Computed values

With r²SCAN, we obtain for CsRb2ReO4 [I-4] ((001)-plane biaxial strain: +2.4%) a computed smallest direct gap of 2.483 eV.